DFT results

1. monoclinic ScTi5N6 in C2/m, #12: WC (remark: doubtful: it includes the strain energy of another functional's geometry) heat of formation -2.19 eV per atom
2. trigonal Pb2Cd3SnSe6 in P3m1, #156: M11 calculated E_g 4.06 eV